{"formula": "Sc3AlO", "sg": "Cmmm", "xc": "r2SCAN meta-GGA", "ħω_p (intraband, unscreened) [eV]": 2.61, "smallest principal Drude plasma energy ħω_p [eV]": 2.48, "lowest bulk plasmon energy [eV]": 9.44, "αs (opaque sample) [%]": 48, "light transmittance τv of a 10 nm layer [%]": 25, "spectral width of the indefinite-permittivity range [eV]": 0.00}
{"formula": "trigonal LiSnAsF6", "sg": "P3", "case": "119Sn Mössbauer parameters", "xc": "r²SCAN+rVV10", "Sn isomer shift relative to CaSnO3 or SnO2 [mm/s]": 3.47, "quadrupole splitting ΔEQ of Sn [mm/s]": 2.04, "principal EFG component Vzz at the Sn site [×10²¹ V/m²]": -24.6, "asymmetry parameter of the electric field gradient at Sn": 0.00}
{"formula": "cubic HfFe4Cu intermetallic", "sg": "F-43m", "xc": "r2SCAN meta-GGA", "L* value": 81, "colour parameter a*": -3, "CIE b*": 7, "CIELAB chroma C*": 7}
{"formula": "orthorhombic bismuth zirconium oxide BiZrO4", "sg": "Cmmm", "xc": "r2SCAN meta-GGA", "formation enthalpy [eV atom⁻¹]": -2.3}